Q: What does transition-state theory on r2SCAN+rVV10 give for a single Pt adatom at an A step (with a square microfacet) of Os(0001) (remark: this method missed its lab check on barriers)?
A: The step-edge diffusion hop rate per path along the lower side of the step at 25 °C is 0.00011 s⁻¹, the step-edge diffusion hop rate per path along the lower side of the step at 100 °C is 0.25 s⁻¹, the step-edge diffusion hop rate per path along the lower side of the step at 250 °C is 1600 s⁻¹ and the step-edge diffusion hop rate per path along the lower side of the step at 400 °C is 200000 s⁻¹.

Task: estimate the transition-state theory on PBEsol result for an isolated Ir atom adsorbed at the B-type ledge of Hf(0001) (triangular microfacet geometry) (remark: the same calculation in r2SCAN+rVV10 missed its lab check on barriers; the adatom is metastable, as it's lower once it enters or rearranges the surface).
Answer: step-edge diffusion hop rate per path along the lower side of the step at 25 °C 6.5e+08 s⁻¹, step-edge diffusion hop rate per path along the lower side of the step at 100 °C 3.2e+09 s⁻¹, step-edge diffusion hop rate per path along the lower side of the step at 250 °C 2e+10 s⁻¹ and step-edge diffusion hop rate per path along the lower side of the step at 400 °C 5.4e+10 s⁻¹